Computed values

According to TM, rhombohedral InZnCuBa (space group R3m, #160) has a DOS within ~0.2 eV of E$_{F}$ of 0.628 states/eV per atom and a ⟨v$_{F}$⟩ of 4.375 10⁵ m/s.
At the EV93 level, rhombohedral gallium sesquisulfide (space group R$\bar{3}$c, #167) (in the unit cell of In$_{2}$S$_{3}$) shows a DOS within ~0.2 eV of E$_{F}$ of 0.187 states/eV per atom.